Calculated properties

crystal  space group  system  theory  remark  result
Ti2ZnN  #194  +1.2% uniaxial deformation along [1-100]  MACE-MPA-0 (machine-learned potential)  -  lowest zone-center optical phonon frequency (negative if imaginary) 69.37 cm-1
Al2PSb  #160  (10-10)-plane biaxial strain: -1.5%  r²SCAN  -  lowest zone-center optical phonon frequency (negative if imaginary) 76.79 cm-1; average lattice thermal conductivity at 300 K 39.63 W/(m·K); phonon thermal conductivity κ_ph in the plane normal to c at 300 K 43.33 W/(m·K); c-axis component of the lattice thermal conductivity tensor at 300 K 32.22 W/(m·K); mean phonon thermal conductivity κ_ph at 300 K, excluding phonon-isotope scattering 40.59 W/(m·K)
Lu2MnCo2  #71  -  HSE  doubtful: it relaxed to a cell whose proportions differ from the given one's by over 8%  lowest zone-center optical phonon frequency (negative if imaginary) -185.2 cm-1
MgHgO2  #59  -  PET-OMAD-S (machine-learned potential)  -  lowest zone-center optical phonon frequency (negative if imaginary) 39.80 cm-1
BaCaAg4Si4  Cmmm  -  MACE-MPA-0 (machine-learned potential)  -  lowest zone-center optical phonon frequency (negative if imaginary) 53.38 cm-1
AsNS2F6  #12  under an applied pressure of 1.5 GPa  r2SCAN+D3(BJ)  -  lowest zone-center optical phonon frequency (negative if imaginary) 68.46 cm-1
HfCoCuSi2  #119  constrained to the HfRhCuSi2 lattice  GGA-PBEsol  -  lowest zone-center optical phonon frequency (negative if imaginary) 109.2 cm-1
MnFe7  #225  -  HSE  -  lowest zone-center optical phonon frequency (negative if imaginary) 108.9 cm-1
Ba2SrSc  #47  -  PET-MAD-S 1.6 (machine-learned potential)  -  lowest zone-center optical phonon frequency (negative if imaginary) 27.53 cm-1
RaAgSF  P4/nmm  -  GGA-PBEsol  -  lowest zone-center optical phonon frequency (negative if imaginary) 47.16 cm-1
CdZn2SeTe2  P3m1  -  Stillinger-Weber (force field)  -  lowest zone-center optical phonon frequency (negative if imaginary) 50.48 cm-1
Ti3Se5Te  P3m1  -  rVV10  -  lowest zone-center optical phonon frequency (negative if imaginary) 22.33 cm-1
Hf3Se4Te2  #12  (100)-plane biaxial strain: -1.5%  r2SCAN+D3(BJ)  -  lowest zone-center optical phonon frequency (negative if imaginary) 51.84 cm-1
SiGeN2O  P1  +0.75% biaxial strain in the (001) plane  r²SCAN  -  lowest zone-center optical phonon frequency (negative if imaginary) 150.9 cm-1
pyrite-type MgO2  -  (001)-plane biaxial strain: -0.5%  GGA-PBEsol  -  lowest zone-center optical phonon frequency (negative if imaginary) 216.7 cm-1; mean high-frequency relative permittivity 3.021; n_avg (long-wavelength limit, mean over directions) 1.738
Mg5Se2Te3  #160  -  MACE-MPA-0+D3(BJ) (machine-learned potential)  -  lowest zone-center optical phonon frequency (negative if imaginary) 25.33 cm-1
La3NOS2  C2/m  -  r²SCAN  -  lowest zone-center optical phonon frequency (negative if imaginary) 62.49 cm-1; mean high-frequency relative permittivity 5.592; n_avg (long-wavelength limit, mean over directions) 2.365
IrPdCuGa  F-43m  at 5 GPa  HSE  -  lowest zone-center optical phonon frequency (negative if imaginary) 160.3 cm-1
AuZn5  P-62m  at 7.5 GPa  HSE  -  lowest zone-center optical phonon frequency (negative if imaginary) 100.3 cm-1
FrCdCl3  #221  shear strain of +1.5% between the [110] and [001] directions  GGA-PBEsol  -  lowest zone-center optical phonon frequency (negative if imaginary) 44.70 cm-1; mean high-frequency relative permittivity 3.695; n_avg (long-wavelength limit, mean over directions) 1.922
IrNiCu4  #123  -  HSE  -  lowest zone-center optical phonon frequency (negative if imaginary) 73.15 cm-1
CuV2Te4  C2/m  -  MACE-MPA-0 (machine-learned potential)  -  lowest zone-center optical phonon frequency (negative if imaginary) 47.57 cm-1
Zr2Se  #194  -  LDA  -  lowest zone-center optical phonon frequency (negative if imaginary) 80.35 cm-1
chalcopyrite CuGaTe2  I-42d  +1.5% uniaxial strain along [001]  GGA-PBEsol  -  lowest zone-center optical phonon frequency (negative if imaginary) 56.43 cm-1
NbVW  #107  constrained to the VCrW lattice  SevenNet-l3i5 (machine-learned potential)  -  lowest zone-center optical phonon frequency (negative if imaginary) 177.5 cm-1
HfZrRu2Bi2  #115  constrained to the HfZrRu2Sb2 lattice  PET-OMAD-S (machine-learned potential)  -  lowest zone-center optical phonon frequency (negative if imaginary) 74.60 cm-1
YTiPO  #129  -  GGA-PBEsol  -  lowest zone-center optical phonon frequency (negative if imaginary) 75.69 cm-1; basal-plane resistivity due to electron-phonon scattering at 300 K 29.31 μΩ·cm; c-axis electron-phonon resistivity at 300 K 1960 μΩ·cm; dimensionless electron–phonon coupling λ_el-ph 0.533; electronic mean free path at T = 300 K 5.080 nm
BiSbSTe2  #8  -2% uniaxial deformation along [010]  r2SCAN+D3(BJ)  -  lowest zone-center optical phonon frequency (negative if imaginary) 27.05 cm-1
Cs2GeP2  #72  (100)-plane biaxial strain: -1.2%  PET-MAD-S 1.6 (machine-learned potential)  -  lowest zone-center optical phonon frequency (negative if imaginary) 42.47 cm-1
Ti2WRu  #225  -  HSE  -  lowest zone-center optical phonon frequency (negative if imaginary) 154.9 cm-1
BaPdSiGe2  #107  -  r²SCAN  -  lowest zone-center optical phonon frequency (negative if imaginary) 109.8 cm-1
ZrPt2Ag  #139  -  PET-OMat-S (machine-learned potential)  -  lowest zone-center optical phonon frequency (negative if imaginary) 112.5 cm-1